DFT results

triclinic KIrHCl6 [P1] by hybrid DFT (HSE06) -> calculated smallest direct gap 1.50 eV